Computed values

formula, symmetry, case, theory, formation energy per atom [eV/atom], lab value
orthorhombic P2S, "Cmcm, orthorhombic", -, HSE06+D3, 0.0, P2S (phase not stated): formation enthalpy = -0.1796 eV/atom (298 K)
trigonal SnBiTe4, "P-3m1, trigonal", -, r2SCAN+rVV10, -0.2, -
orthorhombic Ti2Ag2P2S11, "Pnma, orthorhombic", -, r2SCAN+rVV10, -0.7, -
monoclinic TaPbBrF6, "Cm, monoclinic", -, r2SCAN meta-GGA, -2.9, -
orthorhombic Pb2OBr2, "Ibam, orthorhombic", -, r2SCAN+rVV10, -1.2, Pb2OBr2 (phase not stated): formation enthalpy = -511.7 kJ/mol (298 K)
rhombohedral Ti2CH, "R-3m, rhombohedral", -, r2SCAN meta-GGA, -0.8, -
tetragonal BiLaO2Te, "P4/nmm, tetragonal", -, r2SCAN+rVV10, -2.2, -
tetragonal Bi5F, "I-4m2, tetragonal", -, r2SCAN+rVV10, -0.4, -
TaVO5, P21/c, no spin, r2SCAN meta-GGA, -2.8, -
orthorhombic YLuTe6, "Amm2, orthorhombic", -, r2SCAN+rVV10, -1.0, -
SrMg3Ga, P4/nmm, -, DFT (PBEsol), -0.2, -
hexagonal AgRb3O, "P6_3/mmc, hexagonal", -, HSE06 hybrid DFT, -0.5, -
KCu2TaS4, P2, -, r2SCAN+rVV10, -1.0, -
monoclinic Co2Cu3Li5O10, "C2/m, monoclinic", -, r2SCAN+U, -1.5, -
tetragonal PdTeI, "P4_2/mmc, tetragonal", -, r2SCAN+rVV10, -0.3, -
monoclinic AlBrCl, "C2/m, monoclinic", -, r2SCAN+rVV10, -1.3, -